With r²SCAN shifted to the HSE06 gap, we obtain for V$_{4}$CsS$_{8}$ (C2) an index of refraction at 589 nm along a principal axis tilted 6° from a of 2.01, a refractive index n$_{b}$ at 589 nm of 2.45 and a principal refractive index at 589 nm (axis nearly normal to the ab plane) of 2.48.
With r²SCAN+U shifted to the HSE06 gap, we obtain for Ti$_{3}$MgO$_{6}$ (R$\bar{3}$) an index of refraction at 589 nm of 2.30.
With r²SCAN+U+rVV10 shifted to the HSE06 gap, we obtain for CrGaF$_{3}$ (P$\bar{1}$) an index of refraction at 589 nm along a principal axis tilted 36° from a of 1.89, a n (λ = 589 nm, E at 36° to c) of 1.93 and a refractive index at 589 nm in a direction 49° from the b axis of 5.80.
With r²SCAN shifted to the HSE06 gap, we obtain for CuSbP$_{2}$O$_{8}$ (P2$_{1}$/m) an index of refraction at 589 nm of 1.06.
With r²SCAN shifted to the HSE06 gap, we obtain for RhAs$_{2}$O$_{6}$ (C2/m) an index of refraction at 589 nm along a principal axis tilted 17° from a of 2.21 and a n (λ = 589 nm, E at 22° to c) of 2.32.
With r²SCAN+rVV10 shifted to the HSE06 gap, we obtain for KNaPt(CN)$_{4}$·3H$_{2}$O (Cc) an index of refraction at 589 nm of 1.71.
With r²SCAN shifted to the HSE06 gap, we obtain for Fe$_{2}$Rb$_{3}$H$_{9}$ (P6$_{3}$/mmc) a refractive index at 589 nm (E ⊥ c) of 1.66 and a n (E ∥ c, λ = 589 nm) of 2.17.
With r²SCAN shifted to the HSE06 gap, we obtain for Pa$_{2}$AcCeO$_{8}$ (I$\bar{4}$m2) a refractive index at 589 nm (E ⊥ c) of 1.91 and a n (E ∥ c, λ = 589 nm) of 1.51.
Calculations on strontium molybdate(IV) (Ibam) with r²SCAN+U shifted to the HSE06 gap yield an index of refraction at 589 nm of 2.25.
With r²SCAN+rVV10 shifted to the HSE06 gap, we obtain for Os$_{2}$PbO$_{2}$Cl$_{6}$ (Immm) an index of refraction at 589 nm of 3.89.
Calculations on Cu2NiBr8 (P-1) with r²SCAN+U+rVV10 shifted to the HSE06 gap yield a n (λ = 589 nm, E at 33° to c) of 2.03, a refractive index at 589 nm in a direction 32° from the b axis of 1.87 and an index of refraction at 589 nm along a principal axis tilted 29° from a of 3.26.
With r²SCAN shifted to the HSE06 gap, we obtain for SbP$_{2}$O$_{7}$ (P2$_{1}$) an index of refraction at 589 nm of 0.52.